{"compound": "Ge(110)-H surface", "system": "reaction H* + H* → H2(g) (recombinative desorption) at two top atoms that surface each other across a trough (Ge-H and Sn-H), A = 1.36 nm² per surface cell", "method": "RPBE//r2SCAN+rVV10", "remark": "r2SCAN+rVV10 missed its lab check on barriers", "activation barrier [eV]": 0.97, "reverse barrier (from the adsorbed products) [eV]": 0.20, "overall barrier (largest rise from any state to a later one, desorption included) [eV]": 0.97}
{"compound": "amorphous Si2N2O", "system": "reaction Si-N + H2O → Si-OH + H-N of one molecule with one Si-N bond, at one 1.75 Å bond picked as typical, with the attacked Si bonded to 1 O and 3 N, and the leaving N to 3 Si at angles of 87° and 134° to the bond", "method": "r2SCAN on r2SCAN+rVV10 geometries", "remark": "barely checked against measurements; a learned potential made the glass; other bonds change too; probably about 0.2 eV too low, to judge by coupled cluster on molecules; includes the molecule's move from another atom, where it may react more easily; the attacked bond doesn't fully break", "activation barrier (from the molecule's lowest state beside the bond) [eV]": 2.36}
{"compound": "a-TiO₂ with a surface OH coverage of 4.1 per nm²", "system": "reaction SiMe3(NMe2) → SiMe3* + NMe2* (SiMe3(NMe2) = (dimethylamino)trimethylsilane), A = 1.46 nm² per cell", "method": "r2SCAN+rVV10", "remark": "this method missed its lab check on barriers; one patch of a glass that a learned potential made", "activation barrier (from the adsorbed state) [eV]": 0.91, "transition-state energy (relative to the separated reactants) [eV]": -0.31}
{"compound": "clean C54-TiSi₂(001)", "system": "reaction Ru(EtCp)(NC4H4) → Ru(EtCp)* + NC4H4* (Ru(EtCp)(NC4H4) = (ethylcyclopentadienyl)(pyrrolyl)ruthenium), A = 1.57 nm² per cell", "method": "r2SCAN+rVV10", "remark": "this method missed its lab check on barriers; a higher saddle may lie on the way; the adsorbed molecule has a nearly broken bond; the slab has a lower form", "activation barrier (from the adsorbed state) [eV]": 0.55}
{"compound": "Si0.5Ge0.5(100)-(2×1), with one F on each dimer atom", "system": "etch step (*Ge)SiF3 + HF(g) → *GeH + SiF4(g) (HF breaking the last Si-Ge back bond; once the site has reacted with 2 F2), at a site where one Si atom starts bonded to F at 1.56, F at 1.59, F at 1.59, Ge at 2.36 Å, 1.22 nm² cell", "method": "r2SCAN+rVV10", "remark": "this method missed its lab check on barriers; a higher saddle may lie on the way; one random arrangement of the alloy; other bonds change too; the saddle covers only a later part of the step", "activation barrier (from the start of the path) [eV]": 1.34, "transition-state energy (relative to the separated reactants) [eV]": 0.21}
{"compound": "model native oxide of Cu: Cu₂O(100), bridging OH coverage 5.6 per nm²", "system": "reaction HfCp2Cl2 → Hf(C5H5)2Cl* + Cl* (HfCp2Cl2 = dichlorobis(cyclopentadienyl)hafnium), A = 1.43 nm² per cell", "method": "rev-vdW-DF2//r2SCAN+rVV10", "remark": "r2SCAN+rVV10 missed its lab check on barriers", "activation barrier (from the adsorbed state) [eV]": 0.33, "transition-state energy (relative to the separated reactants) [eV]": -0.61}
{"compound": "dried amorphous SiO₂ surface exposing strained Si sites (free OH density 1.4 nm⁻²)", "system": "reaction B2H6 → B2H5* + H* (in which further bonds part too, opening one of the surface's Si-O bonds), A = 1.45 nm² per cell", "method": "ωB97M-V//r2SCAN+rVV10", "remark": "r2SCAN+rVV10 missed its lab check on barriers; one patch of a glass that a learned potential made; the slab has a lower form", "activation barrier (from the adsorbed state) [eV]": 0.71, "transition-state energy (relative to the separated reactants) [eV]": 0.30}
{"compound": "Cl-covered Si(001)-2×1, with one C atom just under the site", "system": "reaction SiH4(g) + Cl* → H* + SiH3Cl(g) (exchange with a surface group; the two bonds swap partners) at a surface Si atom, 2.36 nm² cell", "method": "rev-vdW-DF2//r2SCAN+rVV10", "remark": "not checked against measurements", "activation barrier (from the adsorbed state) [eV]": 1.41, "transition-state energy (relative to the separated reactants) [eV]": 1.27, "reverse barrier (from the adsorbed products) [eV]": 1.53, "overall barrier (largest rise from any state to a later one, desorption included) [eV]": 1.41}
{"compound": "H-covered Si(001)-2×1, with one P atom just under the site", "system": "reaction PH3(g) + H* → PH2* + H2(g) (exchange with a surface group; the two bonds swap partners) at a surface Si atom, 2.36 nm² cell", "method": "RPBE//r2SCAN+rVV10", "remark": "not checked against measurements", "activation barrier (from the adsorbed state) [eV]": 1.78, "transition-state energy (relative to the separated reactants) [eV]": 1.99, "reverse barrier (from the adsorbed products) [eV]": 2.02, "overall barrier (largest rise from any state to a later one, desorption included) [eV]": 1.99}
{"compound": "Si(100)-(2×1), with one H on each dimer atom", "system": "etch step (*Si)2(*SiH)SiF + HF(g) + H2O(g) → (*Si)2SiF2 + *SiH2 + H2O(g) (HF breaking the Si-Si dimer bond, with H2O as the proton's relay), 1.18 nm² cell", "method": "ωB97M-V//r2SCAN+rVV10", "remark": "r2SCAN+rVV10 missed its lab check on barriers", "activation barrier (from the adsorbed state) [eV]": 1.12, "transition-state energy (relative to the separated reactants) [eV]": 0.35, "reverse barrier (from the adsorbed products) [eV]": 2.22}
{"compound": "native cobalt oxide, modelled as wurtzite CoO(0001) with 5.7 bridging OH/nm²", "system": "reaction O-H* + Ru(tmm)(CO)3 → O-Ru(CO)3(tmm·H)* (Ru(tmm)(CO)3 = tricarbonyl(trimethylenemethane)ruthenium), A = 1.40 nm² per cell", "method": "HSE06-D3(BJ)//r2SCAN+rVV10", "remark": "r2SCAN+rVV10 missed its lab check on barriers; the saddle may be that of another motion", "activation barrier (from the adsorbed state) [eV]": 1.04, "transition-state energy (relative to the separated reactants) [eV]": 0.37}
{"compound": "W(110) bearing 8.0 terrace F per nm²", "system": "etch step *WOF + *F → WOF2(g) (the W is an adatom, and takes F from the terrace), surface area of 1.13 nm² per cell", "method": "RPBE//r2SCAN+rVV10", "remark": "not checked against measurements; a higher saddle may lie on the way; other bonds change too; the saddle may be that of another motion", "activation barrier [eV]": 0.88}